Relaxed structures from a DFT study of these cases:
- an O vacancy with added NH near the interface of orthorhombic Hf0.5Zr0.5O2(100) on amorphous SiO2
- an O vacancy near the interface of orthorhombic Hf0.5Zr0.5O2(100) on amorphous SiO2

They can include metastable forms and reference structures, such as a clean host or a free molecule. Learned potentials proposed many of the starting structures, and made any amorphous part.

A periodic cell (HHf25NO173Si37Zr25, charge +3, net moment 1 μB), relaxed in r2SCAN:
262
Lattice="11.3069 0 0 0.0483 11.343 0 0 0 25.8547" pbc="T T T"
O 11.184 10.249 0.027
O 2.845 5.982 0.145
O 6.733 1.012 0.162
O 4.931 7.63 0.202
O 7.249 8.797 0.243
O 9.3 1.818 0.27
O 0.312 6.728 0.314
O 4.852 4.043 0.425
O 2.44 10.891 0.371
Zr 2.44 1.799 0.918
Zr 9.116 4.057 0.912
Hf 1.076 4.918 0.904
Hf 3.54 9.255 1.022
Zr 4.635 5.808 1.231
Zr 11.285 8.567 1.153
Zr 6.836 10.642 1.266
Hf 10.471 0.563 1.424
Hf 5.923 2.713 1.353
Hf 8.223 7.348 1.371
O 8.807 10.681 1.748
O 4.261 1.522 1.784
O 10.92 3.625 1.824
O 6.586 6.132 1.843
O 1.847 8.402 1.881
O 7.709 3.257 2.429
O 2.045 3.357 2.438
O 5.328 10.047 2.423
O 0.943 1.033 2.484
O 9.915 7.868 2.536
O 8.905 5.547 2.561
O 4.164 7.877 2.63
O 3.258 5.538 2.654
O 11.043 10.181 2.7
O 6.509 0.964 2.757
O 0.723 6.059 2.932
O 5.315 3.916 3.038
O 7.489 8.623 2.958
O 9.802 1.554 3.13
O 3.01 10.668 3.071
Zr 4.604 0.454 3.601
Zr 0.284 2.783 3.595
Zr 7.067 5.041 3.604
Zr 2.423 7.282 3.573
Zr 9.272 9.635 3.691
Hf 5.642 8.543 3.927
Hf 7.972 1.745 4.012
Hf 3.443 4.012 3.977
Hf 10.316 6.239 3.969
Hf 1.253 10.83 3.992
O 3.494 1.914 4.488
O 10.343 4.167 4.521
O 5.83 6.474 4.45
O 1.238 8.734 4.506
O 8.117 11.036 4.558
O 9.593 8.025 5.025
O 0.513 1.227 5.104
O 7.322 3.482 5.072
O 2.771 5.752 5.099
O 5.071 10.287 5.056
O 1.684 3.499 5.214
O 8.471 5.758 5.176
O 3.944 8.035 5.241
O 10.708 10.324 5.335
O 6.202 1.223 5.35
O 4.693 4.171 5.721
O 0.178 6.452 5.721
O 6.977 8.761 5.653
O 9.178 1.922 5.823
O 2.455 11.016 5.769
Zr 9.128 4.009 6.243
Zr 4.604 6.282 6.208
Zr 2.33 1.744 6.272
Zr 0.084 8.566 6.263
Zr 6.876 10.815 6.264
Hf 8.15 7.358 6.504
Hf 5.882 2.803 6.633
Hf 1.402 5.077 6.594
Hf 3.667 9.627 6.586
Hf 10.382 0.54 6.676
O 6.45 6.159 7.081
O 1.948 8.482 7.117
O 4.173 1.64 7.205
O 10.965 3.919 7.194
O 8.665 10.766 7.273
O 9.888 7.9 7.606
O 0.853 1.068 7.74
O 7.657 3.366 7.748
O 3.182 5.601 7.66
O 5.433 10.16 7.706
O 8.817 5.61 7.784
O 4.324 7.918 7.831
O 2.029 3.339 7.874
O 6.538 1.091 8.043
O 11.027 10.171 7.968
O 0.805 6.215 8.344
O 7.519 8.424 8.258
O 5.31 3.914 8.4
O 3.081 10.699 8.428
O 9.778 1.695 8.564
Zr 6.974 5.186 8.844
Zr 2.544 7.416 8.814
Zr 0.194 2.843 8.9
Zr 9.128 9.636 8.946
Zr 4.752 0.539 8.98
Hf 10.245 6.32 9.067
Hf 3.501 4.012 9.2
Hf 5.722 8.624 9.221
Hf 1.234 10.816 9.241
Hf 7.869 1.953 9.373
O 5.703 6.552 9.69
O 1.311 8.765 9.687
O 3.598 1.967 9.854
O 10.37 4.308 9.858
O 9.724 8.023 10.132
O 8.376 0.002 10.169
O 2.774 5.778 10.188
O 8.432 5.933 10.342
O 0.545 1.23 10.405
O 5.273 10.331 10.405
O 1.697 3.47 10.493
O 7.235 3.714 10.46
O 3.927 8.14 10.534
O 7.392 9.092 10.627
O 10.819 10.28 10.576
O 6.202 1.352 10.696
O 0.056 6.474 11.035
O 4.591 4.258 11.074
O 2.554 11.015 11.095
O 9.038 2.276 11.241
Hf 10.073 0.616 11.444
Zr 0.183 8.502 11.422
Zr 2.399 1.672 11.516
Zr 9.044 4.32 11.527
Zr 4.469 6.353 11.453
Hf 1.343 5.122 11.558
Hf 8.28 7.572 11.649
Zr 6.84 10.874 11.689
O 6.422 6.558 12.103
Hf 5.919 3.056 12.167
Hf 3.495 9.557 12.231
O 1.864 8.438 12.3
O 10.973 3.957 12.43
O 2.709 6.071 12.747
O 9.792 8.426 12.73
O 3.998 1.574 12.793
O 9.047 10.851 12.826
O 8.891 5.954 12.955
O 7.171 8.7 13.14
O 5.165 10.6 13.09
O 11.163 0.893 13.161
O 6.473 1.31 13.244
O 7.465 4.027 13.22
O 4.594 7.82 13.189
N 1.154 1.03 13.266
O 2.002 3.609 13.295
Si 6.157 7.505 13.468
O 4.749 3.885 13.662
Si 5.037 0.736 13.789
Si 9.733 9.687 13.794
Si 0.423 3.958 13.854
O 2.695 10.125 14.017
Si 7.891 5.362 14.137
O 0.622 5.562 14.107
O 0.053 9.688 14.088
H 1.418 0.849 14.24
Si 2.105 6.298 14.289
Si 3.342 3.852 14.403
O 6.704 6.43 14.572
Si 1.529 9.334 14.796
O 11.139 2.969 14.889
O 1.866 7.734 14.869
O 3.01 5.272 15.141
O 8.874 9.561 15.13
O 4.803 0.92 15.38
O 2.95 2.648 15.415
O 8.758 5.137 15.473
O 0.257 0.546 15.946
Si 11.011 2.027 16.201
Si 4.131 2.059 16.372
O 1.421 9.688 16.374
O 9.445 1.905 16.517
O 9.611 7.473 16.465
O 5.056 3.386 16.578
Si 9.077 9 16.649
Si 9.413 5.898 16.781
O 10.79 5.12 17.126
Si 0.36 10.685 17.062
O 10.237 9.936 17.29
O 0.543 2.767 17.352
O 7.474 3.298 17.389
O 7.668 9.081 17.456
O 3.648 1.556 17.829
Si 6.009 3.762 17.842
Si 8.665 2.351 17.868
O 8.567 5.751 18.118
Si 11.082 3.918 18.2
O 6.042 5.325 18.276
O 0.752 0.03 18.448
O 8.092 1.039 18.588
O 9.723 3.211 18.759
Si 7.002 8.96 18.962
O 5.54 2.825 19.063
Si 7.325 5.93 19.114
O 5.383 9.046 19.177
Si 4.221 1.928 19.336
O 0.729 4.371 19.376
O 7.334 7.483 19.505
O 1.291 6.942 19.696
Si 8.407 0.177 19.92
O 7.682 10.111 19.86
Si 0.264 10.971 19.936
O 0.479 9.388 19.998
O 10.021 11.291 20.047
O 4.655 0.577 20.078
O 3.269 2.73 20.386
Si 1.2 5.49 20.406
O 3.01 8.831 20.448
O 7.504 5.074 20.464
Si 1.488 8.293 20.572
Si 4.619 8.825 20.615
O 2.662 5.174 20.98
O 0.965 0.423 21.108
O 7.969 1.048 21.18
O 5.103 4.376 21.235
Si 3.581 3.951 21.448
O 5.092 7.46 21.35
Si 4.671 0.201 21.665
Si 6.6 4.65 21.739
O 0.171 5.553 21.654
O 5.069 9.979 21.663
O 0.985 8.001 22.093
O 3.247 0.44 22.334
Si 7.223 1.71 22.414
O 7.229 3.314 22.367
Si 1.674 0.643 22.528
O 5.727 1.109 22.484
O 6.497 5.832 22.842
Si 0.408 6.657 22.816
Si 5.425 7.044 22.878
O 3.374 3.672 23.038
O 1.379 2.118 23.139
O 4.072 6.662 23.667
O 10.356 6.753 23.675
O 6.123 8.262 23.715
O 1.23 10.91 23.656
O 8.062 1.345 23.762
O 1.574 6.234 23.841
Si 2.504 2.824 24.104
Si 2.796 6.927 24.647
O 3.306 1.702 24.944
O 2.626 8.454 25.169
Si 5.867 8.667 25.232
Si 1.138 11.077 25.241
Si 7.921 1.844 25.262
Si 10.168 6.401 25.252
O 1.87 3.548 25.472
O 10.674 4.744 25.5
O 7.429 3.346 25.643
O 5.197 10.085 25.655
O 0.596 1.197 25.796
O 8.629 5.849 25.807
O 9.665 7.952 25.847

A periodic cell (HHf25NO173Si37Zr25, charge +1, net moment 1 μB), relaxed in r2SCAN:
262
Lattice="11.3069 0 0 0.0483 11.343 0 0 0 25.8547" pbc="T T T"
O 9.667 7.961 0.006
O 11.188 10.244 0.024
O 6.731 1.014 0.168
O 2.852 5.983 0.158
O 4.933 7.627 0.219
O 7.25 8.805 0.24
O 9.301 1.827 0.267
O 0.319 6.742 0.321
O 4.858 4.057 0.411
O 2.437 10.896 0.376
Zr 2.426 1.805 0.938
Zr 9.112 4.07 0.925
Hf 1.078 4.932 0.934
Hf 3.542 9.274 1.065
Zr 11.285 8.576 1.176
Zr 4.638 5.805 1.263
Zr 6.837 10.644 1.285
Hf 10.467 0.57 1.432
Hf 5.912 2.724 1.357
Hf 8.219 7.358 1.385
O 8.807 10.693 1.74
O 4.253 1.535 1.78
O 10.916 3.63 1.82
O 6.59 6.141 1.843
O 1.848 8.406 1.882
O 7.7 3.264 2.422
O 2.035 3.364 2.434
O 5.316 10.048 2.424
O 0.943 1.039 2.476
O 9.91 7.877 2.545
O 8.901 5.556 2.559
O 4.156 7.878 2.646
O 3.232 5.54 2.654
O 11.037 10.193 2.702
O 6.494 0.971 2.753
O 0.713 6.066 2.924
O 7.48 8.645 2.945
O 5.303 3.95 3.014
O 9.797 1.564 3.118
O 3.006 10.671 3.055
Zr 4.602 0.461 3.62
Zr 0.277 2.79 3.613
Zr 7.068 5.051 3.623
Zr 2.42 7.289 3.602
Zr 9.271 9.645 3.715
Hf 5.639 8.552 3.95
Hf 7.965 1.753 4.019
Hf 3.437 4.023 3.994
Hf 10.313 6.246 3.986
Hf 1.251 10.837 4.005
O 5.83 6.485 4.443
O 3.491 1.926 4.47
O 10.338 4.175 4.508
O 1.235 8.745 4.499
O 8.104 11.045 4.542
O 9.584 8.033 5.025
O 0.509 1.234 5.09
O 7.311 3.49 5.059
O 2.769 5.761 5.099
O 5.06 10.297 5.06
O 1.685 3.506 5.208
O 8.475 5.76 5.176
O 6.196 1.231 5.335
O 3.943 8.044 5.252
O 10.714 10.329 5.332
O 6.974 8.771 5.635
O 4.692 4.182 5.708
O 0.19 6.467 5.704
O 9.174 1.929 5.792
O 2.458 11.024 5.757
Zr 4.599 6.295 6.235
Zr 2.329 1.751 6.295
Zr 9.122 4.007 6.265
Zr 0.082 8.578 6.287
Zr 6.864 10.83 6.286
Hf 8.139 7.366 6.516
Hf 5.864 2.804 6.646
Hf 1.395 5.084 6.609
Hf 3.655 9.642 6.625
Hf 10.369 0.555 6.694
O 6.447 6.161 7.068
O 1.946 8.487 7.112
O 4.163 1.651 7.187
O 10.966 3.936 7.165
O 8.671 10.763 7.23
O 9.891 7.887 7.587
O 0.856 1.069 7.723
O 7.642 3.368 7.73
O 3.181 5.603 7.655
O 5.425 10.17 7.712
O 8.805 5.616 7.781
O 4.319 7.923 7.84
O 2.016 3.35 7.866
O 6.53 1.087 8.005
O 11.017 10.182 7.976
O 7.506 8.452 8.222
O 0.806 6.23 8.326
O 5.297 3.917 8.397
O 3.061 10.709 8.44
O 9.769 1.722 8.48
Zr 2.551 7.409 8.84
Zr 0.193 2.834 8.915
Zr 6.972 5.181 8.859
Zr 4.777 0.541 9.041
Zr 9.1 9.642 8.957
Hf 10.249 6.324 9.067
Hf 3.484 4.003 9.23
Hf 5.718 8.649 9.26
Hf 1.216 10.826 9.269
Hf 7.858 1.93 9.374
O 5.715 6.555 9.677
O 1.312 8.764 9.674
O 3.551 1.962 9.837
O 10.363 4.315 9.801
O 9.735 8.032 10.117
O 8.422 11.31 10.062
O 2.776 5.771 10.188
O 8.454 5.925 10.334
O 0.505 1.233 10.373
O 7.251 3.732 10.448
O 5.203 10.335 10.397
O 1.683 3.488 10.479
O 3.931 8.127 10.533
O 6.163 1.406 10.645
O 7.385 9.028 10.605
O 10.835 10.274 10.614
O 0.052 6.467 11.021
O 4.604 4.242 11.075
O 9.032 2.272 11.155
O 2.491 11.025 11.159
Zr 0.203 8.502 11.427
Hf 10.012 0.587 11.498
Zr 2.366 1.684 11.537
Zr 9.092 4.291 11.516
Zr 4.474 6.335 11.453
Hf 1.312 5.116 11.629
Hf 8.297 7.545 11.636
Zr 6.904 10.824 11.805
Hf 5.973 3.031 12.134
O 6.442 6.513 12.094
Hf 3.547 9.569 12.224
O 11.005 3.805 12.322
O 1.891 8.453 12.276
O 2.752 6.107 12.71
O 9.823 8.356 12.74
O 3.966 1.526 12.805
O 9.012 10.752 12.833
O 8.93 5.926 12.948
O 10.962 0.975 13.179
O 2.239 3.571 13.151
O 7.546 3.98 13.213
O 4.633 7.804 13.184
O 7.218 8.641 13.157
O 5.159 10.583 13.175
O 6.446 1.333 13.269
N 0.879 1.669 13.255
Si 6.186 7.456 13.458
Si 0.556 3.451 13.676
O 4.867 3.86 13.683
Si 5.021 0.738 13.804
Si 9.733 9.619 13.79
O 0.724 5.299 13.853
H 1.379 1.222 14.034
O 2.697 10.065 14.023
Si 7.941 5.324 14.125
O 0.045 9.684 14.068
Si 2.054 6.203 14.225
Si 3.428 3.861 14.348
O 6.733 6.375 14.56
O 1.711 7.634 14.811
Si 1.51 9.269 14.751
O 11.092 3.151 15.033
O 3.054 5.273 15.088
O 8.888 9.502 15.141
O 4.795 0.936 15.406
O 2.961 2.688 15.388
O 8.781 5.142 15.492
O 0.29 0.579 15.944
Si 11.008 2.052 16.209
O 1.405 9.644 16.333
Si 4.112 2.084 16.363
O 9.662 7.466 16.524
O 9.446 1.865 16.56
O 5.04 3.408 16.599
Si 9.114 8.989 16.663
Si 9.437 5.885 16.795
Si 0.391 10.688 17.019
O 10.801 5.119 17.203
O 10.253 9.964 17.284
O 0.519 2.721 17.433
O 7.466 3.297 17.396
O 7.705 9.073 17.484
O 3.621 1.591 17.828
Si 6.003 3.767 17.849
Si 8.653 2.344 17.882
O 8.555 5.749 18.118
Si 11.07 3.893 18.246
O 6.035 5.326 18.302
O 0.87 11.318 18.43
O 8.044 1.052 18.619
O 9.69 3.209 18.794
Si 7.03 8.955 18.978
O 5.533 2.829 19.075
Si 7.329 5.927 19.122
O 5.406 9.044 19.187
Si 4.206 1.94 19.328
O 0.708 4.337 19.439
O 7.345 7.477 19.533
O 1.278 6.927 19.711
Si 8.425 0.178 19.922
O 7.709 10.104 19.885
Si 0.289 10.964 19.906
O 0.467 9.378 20.022
O 10.049 11.319 19.979
O 4.629 0.577 20.061
O 3.268 2.736 20.399
Si 1.192 5.479 20.432
O 3.014 8.814 20.43
O 7.507 5.072 20.475
Si 1.488 8.283 20.576
Si 4.624 8.82 20.614
O 2.665 5.179 20.994
O 0.971 0.414 21.099
O 8.024 1.024 21.215
O 5.102 4.376 21.255
O 5.095 7.463 21.363
Si 3.579 3.951 21.464
Si 4.663 0.207 21.648
Si 6.603 4.649 21.747
O 0.176 5.556 21.688
O 5.059 9.985 21.656
O 1.005 8.001 22.104
O 3.248 0.45 22.333
O 5.737 1.111 22.448
Si 7.238 1.703 22.415
O 7.238 3.308 22.36
Si 1.671 0.647 22.526
O 6.504 5.834 22.848
Si 0.422 6.667 22.842
Si 5.427 7.045 22.893
O 3.366 3.671 23.049
O 1.373 2.123 23.13
O 4.077 6.654 23.676
O 10.366 6.775 23.691
O 6.115 8.267 23.727
O 1.232 10.916 23.656
O 8.052 1.343 23.774
O 1.589 6.243 23.858
Si 2.49 2.825 24.119
Si 2.81 6.936 24.673
O 3.29 1.698 24.946
O 2.645 8.464 25.175
Si 1.139 11.079 25.246
Si 7.917 1.849 25.276
Si 10.172 6.414 25.27
Si 5.859 8.669 25.25
O 1.861 3.555 25.48
O 10.677 4.761 25.509
O 7.428 3.354 25.639
O 5.193 10.089 25.665
O 0.59 1.199 25.789
O 8.629 5.86 25.807

A periodic cell (HHf25NO173Si37Zr25, charge +5, net moment 1 μB), relaxed in r2SCAN:
262
Lattice="11.3069 0 0 0.0483 11.343 0 0 0 25.8547" pbc="T T T"
O 11.164 10.25 0.031
O 6.719 1 0.147
O 2.82 5.978 0.107
O 9.285 1.793 0.247
O 4.916 7.633 0.176
O 7.236 8.791 0.235
O 0.296 6.711 0.28
O 4.835 4.024 0.422
O 2.428 10.885 0.365
Zr 2.443 1.791 0.893
Zr 9.107 4.035 0.879
Hf 1.061 4.904 0.867
Hf 3.521 9.233 0.971
Zr 11.27 8.549 1.12
Zr 4.618 5.806 1.178
Zr 6.824 10.636 1.247
Hf 5.923 2.697 1.334
Hf 8.211 7.332 1.34
Hf 10.461 0.554 1.413
O 8.796 10.668 1.747
O 4.258 1.511 1.784
O 10.91 3.615 1.815
O 6.567 6.117 1.825
O 1.831 8.396 1.867
O 7.707 3.25 2.418
O 2.045 3.349 2.429
O 5.331 10.053 2.429
O 0.934 1.025 2.491
O 8.896 5.535 2.545
O 9.904 7.858 2.51
O 3.27 5.537 2.632
O 4.159 7.883 2.609
O 6.516 0.96 2.748
O 11.037 10.167 2.697
O 0.72 6.054 2.92
O 5.317 3.882 3.047
O 7.482 8.599 2.955
O 9.797 1.545 3.133
O 3.005 10.667 3.096
Zr 2.416 7.278 3.534
Zr 4.602 0.452 3.581
Zr 0.281 2.775 3.569
Zr 7.056 5.03 3.569
Zr 9.258 9.625 3.658
Hf 3.439 4.003 3.943
Hf 10.306 6.231 3.934
Hf 5.631 8.544 3.903
Hf 7.969 1.741 3.994
Hf 1.244 10.825 3.981
O 5.821 6.469 4.441
O 3.488 1.905 4.5
O 10.34 4.16 4.521
O 1.236 8.723 4.504
O 8.117 11.03 4.559
O 9.595 8.016 5.006
O 0.51 1.224 5.124
O 7.326 3.477 5.073
O 2.77 5.748 5.08
O 5.068 10.288 5.067
O 1.674 3.498 5.195
O 8.459 5.752 5.156
O 3.937 8.039 5.236
O 6.196 1.223 5.34
O 10.699 10.319 5.343
O 4.683 4.162 5.72
O 0.161 6.442 5.72
O 6.972 8.758 5.651
O 9.175 1.912 5.85
O 2.436 11.007 5.793
Zr 2.331 1.742 6.246
Zr 9.13 4.008 6.214
Zr 4.607 6.276 6.162
Zr 0.085 8.554 6.229
Zr 6.877 10.814 6.229
Hf 8.15 7.347 6.462
Hf 5.892 2.808 6.607
Hf 1.4 5.071 6.552
Hf 3.668 9.627 6.572
Hf 10.391 0.53 6.665
O 6.443 6.151 7.073
O 1.939 8.485 7.123
O 4.188 1.616 7.214
O 10.963 3.915 7.205
O 8.659 10.761 7.284
O 3.176 5.612 7.644
O 9.873 7.922 7.6
O 5.45 10.153 7.728
O 0.849 1.078 7.776
O 2.048 3.339 7.839
O 7.667 3.374 7.76
O 8.828 5.614 7.77
O 4.32 7.921 7.834
O 6.564 1.089 8.038
O 11.034 10.174 7.996
O 0.805 6.221 8.346
O 7.509 8.366 8.255
O 5.323 3.91 8.389
O 3.087 10.698 8.457
O 9.786 1.693 8.649
Zr 6.975 5.198 8.814
Zr 2.533 7.415 8.78
Zr 4.769 0.532 8.931
Zr 0.197 2.864 8.881
Zr 9.107 9.607 8.903
Hf 10.242 6.338 9.048
Hf 3.505 4.066 9.133
Hf 5.727 8.591 9.199
Hf 1.228 10.843 9.239
Hf 7.857 1.979 9.37
O 5.651 6.524 9.692
O 1.373 8.79 9.738
O 3.622 1.989 9.827
O 10.411 4.351 9.89
O 9.758 8.048 10.134
O 8.417 0.03 10.234
O 2.791 5.797 10.185
O 8.43 5.97 10.331
O 1.722 3.489 10.42
O 0.564 1.275 10.5
O 7.233 3.732 10.462
O 5.244 10.281 10.458
O 3.913 8.132 10.572
O 7.444 9.144 10.561
O 10.88 10.306 10.617
O 6.197 1.334 10.675
O 0.076 6.528 11.05
O 4.575 4.253 11.059
O 2.615 11.104 11.145
O 9.04 2.327 11.309
Hf 10.035 0.641 11.385
Zr 2.506 1.756 11.423
Zr 0.225 8.533 11.422
Zr 9.039 4.367 11.532
Hf 1.314 5.117 11.494
Zr 4.467 6.314 11.477
Hf 8.317 7.621 11.624
Zr 6.814 10.858 11.672
O 6.429 6.676 12.064
Hf 3.587 9.541 12.088
Hf 5.939 3.084 12.151
O 10.987 4.019 12.431
O 1.841 8.762 12.453
O 2.544 6.179 12.737
O 9.811 8.519 12.729
O 4.074 1.706 12.764
O 8.904 6.025 12.943
O 9.219 10.995 12.925
O 7.121 8.862 13.043
O 5.068 10.665 13.087
O 6.508 1.322 13.243
O 7.455 4.114 13.198
O 4.578 7.87 13.19
O 2.012 3.617 13.253
N 0.299 0.746 13.354
Si 6.161 7.618 13.427
O 1.436 0.888 13.453
O 4.776 4.02 13.607
Si 5.054 0.808 13.765
Si 9.734 9.73 13.843
Si 0.432 3.935 13.857
Si 7.893 5.442 14.128
O 0.042 9.765 14.216
O 0.585 5.475 14.316
Si 2.026 6.286 14.326
Si 3.382 3.911 14.368
O 2.722 10.105 14.361
O 6.751 6.573 14.53
O 11.146 2.747 14.687
O 1.739 7.711 14.928
Si 1.412 9.283 15.002
H 3.277 10.506 15.047
O 3.061 5.332 15.097
O 8.805 9.549 15.116
O 4.723 0.896 15.349
O 2.994 2.715 15.377
O 8.723 5.161 15.469
O 0.209 0.494 15.983
Si 11.016 2.006 16.146
Si 4.128 2.09 16.37
O 9.451 1.976 16.457
O 9.554 7.489 16.459
O 5.132 3.348 16.559
O 1.298 9.638 16.565
Si 8.968 8.992 16.652
Si 9.388 5.911 16.79
O 10.785 5.16 17.092
O 0.594 2.853 17.176
Si 0.21 10.698 17.164
O 10.089 9.95 17.321
O 7.54 9.058 17.409
O 7.513 3.265 17.479
O 3.606 1.579 17.804
Si 8.742 2.336 17.877
Si 6.036 3.726 17.872
Si 11.145 3.943 18.128
O 8.564 5.738 18.132
O 6.044 5.291 18.285
O 0.499 0.158 18.509
O 8.283 0.967 18.56
O 9.833 3.19 18.726
Si 6.916 8.944 18.938
O 5.52 2.777 19.06
Si 7.316 5.921 19.127
O 5.302 9.009 19.155
Si 4.179 1.919 19.335
O 0.825 4.375 19.283
O 7.301 7.481 19.481
O 1.298 6.94 19.656
O 7.577 10.121 19.807
Si 8.377 0.134 19.945
O 0.527 9.404 19.885
Si 0.176 10.959 20.01
O 4.575 0.549 20.059
O 9.932 11.114 20.301
O 3.246 2.738 20.381
Si 1.223 5.485 20.36
O 7.506 5.079 20.482
Si 1.462 8.287 20.54
O 2.985 8.817 20.503
Si 4.591 8.809 20.622
O 2.674 5.193 20.974
O 0.934 0.418 21.128
O 7.858 1.095 21.103
O 5.106 4.364 21.221
O 5.092 7.446 21.339
Si 3.58 3.958 21.438
O 0.166 5.529 21.59
O 5.071 9.972 21.647
Si 4.638 0.186 21.652
Si 6.593 4.648 21.75
O 0.876 8.008 22.034
O 3.222 0.403 22.344
Si 7.174 1.714 22.394
O 7.211 3.317 22.395
Si 1.656 0.63 22.539
O 5.675 1.123 22.465
Si 0.361 6.639 22.755
O 6.479 5.824 22.857
Si 5.416 7.041 22.868
O 3.37 3.677 23.028
O 1.376 2.107 23.146
O 10.318 6.701 23.635
O 8.027 1.313 23.729
O 4.056 6.67 23.654
O 6.116 8.265 23.697
O 1.203 10.896 23.661
O 1.544 6.252 23.783
Si 2.508 2.819 24.088
Si 2.762 6.923 24.605
O 3.315 1.703 24.939
Si 7.908 1.821 25.228
Si 10.149 6.38 25.215
O 2.594 8.447 25.15
Si 5.861 8.669 25.209
Si 1.121 11.071 25.239
O 1.867 3.538 25.459
O 10.662 4.721 25.479
O 7.42 3.325 25.626
O 5.187 10.081 25.648
O 0.59 1.193 25.802
O 8.616 5.829 25.79
O 9.65 7.934 25.815
